{"formula": "Mg3La3AuIn2(10-10)", "sg": "P-62m, hexagonal", "case": "thickness t = 13.3 Å", "xc": "r2SCAN", "mean distance to the nearest neighbour [Å]": 3.039, "distance between the film's outermost nuclei [Å]": 12.01, "shortest distance between two atoms [Å]": 2.933}
{"formula": "MnS6F2", "sg": "C2/m, monoclinic", "case": "2D slab, 2L", "xc": "HSE06+D3", "remark": "not the ground state", "mean distance to the nearest neighbour [Å]": 2.077, "height between the outermost atoms [Å]": 8.800, "mean spacing of the layers [Å]": 5.501}
{"formula": "Fe7Ni3", "case": "thin (100)-oriented layer, approximately 13 Å thick, {110} in cubic notation, with cobalt replacing the outermost iron", "xc": "PBEsol", "mean distance to the nearest neighbour [Å]": 2.413, "height between the outermost atoms [Å]": 11.18, "distance from a replaced site to the nearest atom of the rest of the film [Å]": 2.368}
{"formula": "Y6In2C(1 1 1)", "sg": "Fm-3m, cubic", "case": "thickness t = 11.2 Å", "xc": "r2SCAN", "mean distance to the nearest neighbour [Å]": 2.631, "distance between the film's outermost nuclei [Å]": 8.652, "shortest distance between two atoms [Å]": 2.376}